First-principles data

single Ru adatom on Bi-substituted Co(0001) (Bi in 1/4 of the top layer) by RPBE (remark: the adatom is metastable, as it's lower once it enters or rearranges the surface; the added element's arrangement is assumed) -> shortest distance to an Co atom at the most stable adsorption site 2.43 Å, vertical adatom height in the most favourable adsorption site, referenced to the clean surface's outermost atom 0.63 Å, Bader charge in the most favourable adsorption site -0.27 e, adatom local spin magnetic moment, magnitude, by Hirshfeld analysis at the energetically most favourable site 1.70 μB
Si in place of one Ru atom 2.2 Å below the Ru/Si-terminated CsCl-type RuSi(110) surface by rev-vdW-DF2 (remark: this method missed its lab check on pure metals; metastable, as a structure with a displaced host atom lies lower) -> substitution energy of Si for Ru relative to bulk Si and bulk Ru 2.46 eV, impurity segregation energy, E(this site) − E(same site type 4.2 Å deep) -0.92 eV
Sb-doped β-Ga2O3 (C2/m, 2.5% of Ga sites substituted, 9.5×10²⁰ cm⁻³), periodic neutral impurity centers of C1h symmetry, 6 O in the first coordination shell, pristine r2SCAN lattice vectors, non-SOC calculation by r2SCAN meta-GGA (remark: not checked against measurements; one dopant per cell can't show mixed charge states) -> free carriers per dopant in the host bands 0.00
amorphous SiO2 with 4.1 OH/nm², bis(ethylbenzene)molybdenum adsorbed, 1.45 nm² slab cell, gas phase at 10 Pa by transition-state theory on ωB97M-V//r²SCAN+rVV10 (remark: not checked against measurements; one patch of a glass that a learned potential made; the slab has a lower form) -> lg θeq for molecular adsorption at 250 °C, with no reactions considered -2.7
gas-phase dissociative ionization e⁻ + InH2(NHtBu) → InH(NHtBu) + H⁺ + 2 e⁻ by r²SCAN-D4//ωB97X-D3(BJ) (remark: not checked against measurements) -> thermochemical threshold at 0 K 16.52 eV
LaPtSi2 [Cmcm, No. 63], r²SCAN geometry, c < a < b setting by r²SCAN + Boltzmann transport with a constant mean free path (remark: this method missed its lab check; so anisotropic that a polycrystal's value can lie far from the mean) -> ordinary RH at 295 K (H ∥ a, low-field limit, negative if electron-like) 4.57 ×10⁻¹⁰ m³/C, ordinary RH at 295 K (H ∥ b, low-field limit, negative if electron-like) 2.06 ×10⁻¹⁰ m³/C, normal Hall coefficient at 295 K in a weak magnetic field parallel to c (negative for n-type conduction) 3.71 ×10⁻¹⁰ m³/C, directional mean of the ordinary Hall coefficient for ωcτ ≪ 1 at 295 K (RH < 0 for electrons) 3.45 ×10⁻¹⁰ m³/C
aqueous cleavage of the Ga-O bond of Ga(OH)2(H2O)-OZn(OH)(H2O)2 (a cluster model of an oxide of In, Ga, Zn or Sn, such as IGZO or ITO) by water, neat H₂O, hydrolytic route, 3 added explicit H₂O by ωB97M-V/C-PCM//B3LYP-D4 (remark: this method missed its lab check; includes the metal's uptake of water; the metal may hold too few waters; forms with a further bridge, which can be much lower, were left out) -> relative Gibbs energy of the pre-reactive complex (25 °C, separated reactants as zero) -11.7 kJ mol⁻¹, ΔG(separated reactants → TS) at 25 °C for Ga–O rupture 42.0 kJ mol⁻¹, free energy of the product complex with respect to the isolated reactants at 25 °C -2.2 kJ mol⁻¹
BuNH2 adsorbed on β-Si3N4(0001) with 6.0 NH2 and 6.0 NH per nm², molecular adsorbate, areal density 0.67 nm⁻² by r²SCAN+rVV10 -> Bader charge on the adsorbate (net, positive for electron loss) -0.01 e, adsorbate-induced shift of the vacuum level 0.10 eV
N occupying the oxygen site in amorphous 2:1:3 In-Ga-Zn oxide, averaged over sites, EF = CBM, ½N2 and ½O2 references by HSE06 hybrid DFT (remark: a learned potential made the glass; not checked against measurements, and a related check on crystals missed; a single hole may be bound too weakly) -> E^f (q = 0) 4.72 eV
m-ZrO2 (-111) slab in vacuum (P21/c, 6 cation layers), bare, doped with 1 Al for Zr and 1 interstitial H per 44 Å² cell, dopants in the second cation layer by r²SCAN+rVV10 (remark: not checked against measurements) -> energy to incorporate Al from α-Al₂O₃ and H2O while expelling monoclinic ZrO2 0.860 eV per Al, Δ(E_vac,near − E_vac,far) on doping (faces near to and far from the dopants) 0.16 eV
gaseous B(OMe)3, name: trimethoxyborane by ωB97M-V without VV10//ωB97X-D3(BJ) -> total dipole moment 0.00 D
gaseous P(O)H2⁺, cation of: dihydridooxophosphorus by ωB97M-V//ωB97X-D3(BJ) -> ground-state 2S + 1 value 1